Simulation summary

Compound	Space group	Case	Method	Remark	Magnetic moment [μB per atom]
trigonal Fe3Co2Pt	P-3m1	(10-10)-oriented surface, 3.5 Å thick	PBEsol	doubtful	2.12
Co3Ni2Ag	P-6m2	-	HSE06	-	1.22
rhombohedral Pt2NiAg	R-3m	(11-20)-oriented surface, 8.2 Å thick	HSE06	-	0.51
orthorhombic Fe3Ni4Ga	Fmmm	-	HISS	-	1.40
tetragonal VAu8	I4/mmm	-	PBEsol	not the ground state	0.32
tetragonal HoNi2Ge2	I4/mmm	-	HSE06	not the ground state	0.98
hexagonal U2Co3Ge	P63/mmc	-	AM05	-	0.00
PbFCl-type cerium(III) oxychloride	P4/nmm	-	PBEsol+SOC	-	0.31
orthorhombic CaMgV4O10	Amm2	-	Hartree-Fock	-	0.25
tetragonal Mn3Co4Ga	I4/mmm	(100)-oriented surface, 9.9 Å thick	HSE06	-	2.19
HfVS2Se2	-	sheet	r2SCAN	-	0.18
tetragonal Cs2IrCl4Br2	I4/mmm	(100)-oriented surface, 7.4 Å thick	r2SCAN	-	0.11
Fe3Pt2Pd	-	(101) film, thickness ≈ 10 Å, indexed as {301} in the underlying tetragonal cell, Ag substituted for the outermost Pt	v2-sregTM	-	1.64
hexagonal CrRhAs	P-62m	(10-10)-oriented surface, 11.1 Å thick	r2SCAN	not the ground state	1.33
MoIrAl	-	(001) film, ~11 Å slab cut parallel to {10-10} of the hexagonal parent structure, with Ru occupying the outermost Al sites	rev-vdW-DF2	-	0.07
Ag2CrGaF8	Cmmm	-	LDA	-	0.25